Within hybrid DFT (HSE06), an O vacancy with added N near the interface of amorphous La2O3 on amorphous SiO2 (1.8 Å into the amorphous La2O3 from interface 1) (remark: one site in one model) is found to have a net spin magnetic moment in charge state -1 of 0.00 μ_B, a closest-neighbor bond length of the N atom, to La, charge state -1 of 2.273 angstrom and an IAO partial charge on N (charge state -1) of -0.79 e.

Within DFT (PBEsol), zinc blende AlN with Sr on 12.5% of the cation sites and Hf on 12.5% of the cation sites (stress-free, one quasi-random Al36Sr6Hf6N48 cell) (remark: not checked against measurements) is found to have a lattice constant a of 4.579 angstrom.

Within HSE06-D3(BJ)//r2SCAN+rVV10 with a ωB97M-V cluster correction, the etch step (*Ge)2(*GeH)Si(OH) + HF(g) + H2O(g) → (*Ge)(*GeH)SiF(OH) + *GeH + H2O(g) (HF breaking the Si-Ge back bond, with H2O as the proton's relay) on Si₀.₅Ge₀.₅(100) surface with OH on the Si atom and H on the Ge atom of every dimer, on alternating sides of the dimer row (site: Si, initial bonds: O 1.66 Å, Ge 2.39 Å, Ge 2.39 Å, Ge 2.46 Å, bond broken: 2.39 Å, cell area: 1.22 nm²) (remark: not checked against measurements; one random arrangement of the alloy) is found to have a ΔE_ads of the co-adsorbed reactant pair (negative if favorable) of -1.14 eV, an E_rxn (non-interacting products minus non-interacting reactants) of -0.68 eV and a reaction energy before product desorption (relative to isolated reactants) of -1.24 eV.

H elimination from adsorbed SiH₃CH₃ to adsorbed SiH₂CH₃ on Si-terminated IrSi(011) (lattice axes b < a < c) carrying 7.6 preadsorbed Si/nm² (in-plane cell area 1.57 nm²) was studied in rev-vdW-DF2 (remark: this method missed its lab check on clean surfaces' barriers; the clean surface's value is doubtful), where its TS energy shift, covered minus clean surface, gas-referenced equals 0.18 eV.

Within r2SCAN+rVV10, the band of the Al-O stretch of OH bonded to two Al and Hf (one mode per cell) at the reacting site before the step O-HfCl3* + H2O → O-HfCl2(OH)* + HCl (earlier: HfCl4 binds at O-H and loses Cl as HCl) on α-Al₂O₃(0001) (hydroxylated, bridging OH: 15.3 nm⁻²) (in-plane cell area of 1.4 nm²) (remark: such values missed their lab check in r2SCAN+rVV10; less sure, as it couples to atoms that were held) is found to have a harmonic vibrational frequency of 631 cm^-1 and a harmonic freq. (deuterated, H → D) of 597 cm^-1.

Within DFT (r2SCAN), Pt on Si's site next to interstitial C in diamond cubic Si (Fd-3m) (net spin 0 μB at charge 0 and 1 μB at charge -1, in a metastable form at charge -1) (remark: the same atoms are lower as another defect; the spin is unsure; such barriers missed their lab check, and real ones can be far lower) is found to have a classical electron capture barrier at charge 0 from the configuration coordinate diagram of 0.22 eV, a non-radiative electron-capture barrier by Marcus theory, starting from charge state 0 of 0.25 eV and a nonradiative hole capture barrier in the Marcus approximation, charge state -1 before capture of 1.09 eV.

the third intermediate in the aqueous oxidation of the Ge-Ge bond of Ge(OH)3-GeH3 (a cluster model of germanium) by peracetic acid with HF (3 further explicit waters, etchant at 1 mol/L, its parts already together, multistep oxidation; at this point: adduct) was studied in ωB97M-V/SMD//B3LYP-D4, where its Wiberg bond index of the Ge–Ge bond to the leaving group equals 0.89, its partial charge on the central Ge from IAO population analysis equals 1.33 e, its net atomic charge of the leaving Ge from IAO population analysis equals 0.28 e and its Wiberg bond index of the newly formed Ge–F bond equals 0.50.

Within r2SCAN-D4//ωB97X-D3(BJ), the gas-phase dissociative ionization e⁻ + SnH3(hmds) → SnH3⁺ + hmds + 2 e⁻ (hmds: bis(trimethylsilyl)amido) (remark: not checked against measurements) is found to have a thermodynamic threshold energy at 0 K of 10.85 eV.

The removal of one surface atom as YF3(g) on bixbyite-type Y₂O₃(111) prefluorinated with 3.1 F/nm² in bridge sites, after uptake of 1.0 HF/nm² (surface area of 1.94 nm² per cell) was studied in r2SCAN+rVV10 (remark: not checked against measurements; an upper bound), where its removal energy at the easiest site found, with any ligands taken from the surface equals 8.60 eV.

Ge on C's site next to O on C's site in C (Fd-3m) (charge -1, spin 1/2, about C1 symmetry, nucleus: C with 1 O at 1.31 Å and 3 C at 1.50 to 1.53 Å, 3.03 Å from the atom with the most spin) was studied in hybrid DFT (HSE06), where its ¹³C hyperfine tensor eigenvalue with the smallest absolute value equals 21.8 MHz, its ¹³C hyperfine principal value A_2 (intermediate in magnitude) equals 22.2 MHz, its largest-magnitude principal value of the ¹³C hyperfine tensor equals 35.9 MHz and its core-polarization contribution to the ¹³C isotropic hyperfine coupling constant equals -3.82 MHz.

Within PBEsol on r2SCAN geometries, Bi on N's site in NbN (P-6m2) (remark: not checked against measurements) is found to have a solution energy of Bi relative to bulk Bi and N₂ of 12.52 eV.

Within RPBE//rev-vdW-DF2, the reaction Rh(C2H4)2(Cp)* → Rh(C2H4)(Cp)* + C2H4* on Rh(211) precovered with 11.2 H per nm² (in-plane cell area 1.78 nm²) (remark: further bonds break past the saddle) is found to have a transition-state energy relative to the gas-phase reactant of 0.73 eV.

Within ωB97X-D3(BJ), gaseous Pt(CO)3(py) (name: tricarbonyl(pyridine)platinum) is found to have a center–ligand internuclear distance R(Pt–C) of 1.938 angstrom, a Pt–N separation of 2.481 angstrom, a minimum C-Pt-C angle of 116 degrees, a maximum bond angle θ(C-Pt-C) of 117 degrees, a smallest carbon–platinum–nitrogen angle of 101 degrees and a θ_max(C–Pt–N) of 102 degrees.

Within HSE06+D3(BJ)//r2SCAN+rVV10, an isolated Hf atom on a single MoTe₂ layer (remark: the same calculation in r2SCAN+rVV10 missed its lab check on metal adatoms; the adatom is metastable, as it's lower once it enters or rearranges the surface) is found to have an E_ad, free-atom reference (negative for exothermic adsorption) of -2.219 eV.

Within PBEsol on HSE06 geometries, F on O's site in ZrSiO4 (I41/amd) (charge 0, spin 1/2, about Cs symmetry, nucleus: Zr with 7 O at 2.06 to 2.28 Å and 1 F at 2.28 Å, 3.91 Å from the atom with the most spin) (remark: hardly checked against measurements for such a metal; this charge is never the stable one; the orbital term is left out, and may be large; the isotropic part lacks core polarization) is found to have an axial hyperfine parameter b of ⁹¹Zr (defined by A∥ = a + 2b) of 2.21 MHz.

Within r2SCAN+rVV10, a slab model of the orthorhombic Pca21 ZrO₂ (001) surface (free-standing, 6 cation layers) (polar axis [001], (1×2) slab, 2 OH⁻/H⁺ adsorbed on the positive/negative faces and 1 Zr-site Hf per 53 Å² cell, dopants in the first cation layer of the negatively polarized face) (remark: not checked against measurements) is found to have a mean CN_eff(Hf) of 5.7, an average Hf bond length of 2.084 angstrom, an average Bader charge of Hf of 2.62 e and an avg. bond-vector change (far from dopants) of 0.00 angstrom.

Zn(In)–V(In) in bixbyite indium oxide (6-fold O-coordinated In site (mean distance 2.18 Å) and 6-fold O-coordinated In site (mean distance 2.19 Å), total magnetic moment 0 μB for q = -2 and 1 μB for q = -3, metastable configuration for q = -2) was studied in hybrid DFT (HSE06) (remark: one charge is never the lowest (negative U); the pair isn't bound at some charges), where its offset ΔQ of the potential energy curve minima for charge states -2 and -3 equals 7.35 amu^½ Å and its max. atomic displacement, -2/-3 equals 1.35 angstrom.

BH₃* + Br* -> BH₂* + HBr* on W (110) was studied in r2SCAN+rVV10//rev-vdW-DF2 (remark: the same calculation in rev-vdW-DF2 missed its lab check; a lower path, on which other bonds change too, may exist), where its E_act vs. separately adsorbed reactants equals 2.97 eV.

One impact of a neutral 25 eV Ar atom on bare Al(100) slab (normal incidence, impact line 1.06 Å from one top Al atom and 1.96 Å from another top Al atom, slab at 0 K) was studied in r2SCAN molecular dynamics (remark: one trajectory, not a mean), where its largest depth attained by Ar along the inward normal from the uppermost host atom (negative above it) equals 0.73 angstrom, its closest approach d_min of the incident particle to any Al atom equals 1.66 angstrom and its max. recoil KE of any Al slab atom equals 8.47 eV.

Within DFT (PBEsol), the wurtzite polymorph of Al₀.₇₅Sc₀.₂₅N with As substituting for 8.33 of every 100 anions (0 GPa, one Al₃₆Sc₁₂N₄₄As₄ quasirandom supercell, lowest of the unconstrained ferroelectric switching paths found, 48 formula units) (remark: not checked against measurements) is found to have an activation barrier for ferroelectric switching of 71.1 meV per formula unit.

polar orthorhombic (Pca21) Hf0.75Zr0.25O2 with Y on 12.5% of the cation sites and compensating vacancies on 3.12% of the O sites (stress-free, one quasi-random Hf21Zr7Y4O62 cell, uniform polarization reversal through the tetragonal structure) was studied in DFT (r2SCAN) (remark: the same calculation in r2SCAN+rVV10 missed its lab check; real films switch at far lower fields), where its intrinsic coercive field from max. dE/dP along the path, forward switching equals 8.8 MV/cm and its backward-switching intrinsic E_c, from the steepest gradient of the energy–polarization path equals 2.4 MV/cm.

Within r2SCAN-D4/SMD//B3LYP-D4, Si–C bond cleavage of SiF₃–CH₂SiH₃, a SiC/SiCO cluster model, by two HF in aqueous solution (3 additional explicit water molecules, 1 M preassociated etchant, associative pathway) (remark: this method missed its lab check) is found to have a largest free energy barrier at 25 °C measured from the reactants or any preceding minimum of 123.5 kJ mol⁻¹ and a lg(k/s⁻¹) per bond from Eyring theory at 25 °C and c(preassociated etchant) = 1 mol/L of -8.8.

Within CCSD(T)//ωB97X-D3(BJ), the gas-phase ion-pair formation e⁻ + Mg(NMe2)2 → Mg(NMe2)⁻ + NMe2⁺ (rearranged) + e⁻ (remark: not checked against measurements) is found to have a thermodynamic threshold energy at 0 K of 7.48 eV.

A Ga atom (bonded to 4 O; 2.94 Å from the defect) at interstitial H (charge -1; as a hydroxyl; nearest metals Ga at 2.2 Å, Ga at 2.3 Å, Ga at 2.3 Å, Ga at 2.6 Å and Ga at 2.7 Å) in amorphous In-Ga-O with In:Ga = 1:5 was studied in DFT (r2SCAN) (remark: such values missed their lab check; a learned potential made the glass; metals trap two of the electrons, and in HSE06 such forms are almost never as stable as charge +1; includes a lasting rearrangement of the glass; the sign means little, as η is near 1), where its C_Q(⁷¹Ga) equals -19.9 MHz and its quadrupole asymmetry parameter η equals 0.94.